DFT results

| compound | space group | method | result |
|---|---|---|---|
| CH2ClI | Pna21 | HSE06 hybrid DFT | calculated least direct gap 4.70 eV; calculated band gap with spin-orbit coupling 4.41 eV; calculated least direct gap with spin-orbit coupling 4.50 eV |
| rhombohedral Cs4BaSn3Se9 | R3 | r2SCAN+rVV10 | calculated least direct gap 2.13 eV; calculated band gap with spin-orbit coupling 2.08 eV |
| monoclinic manganous sulfate | C2/c | HSE06 hybrid DFT | calculated least direct gap 5.12 eV |
| monoclinic C14H16N2OS | P2_1 | r2SCAN+rVV10 | calculated least direct gap 2.88 eV |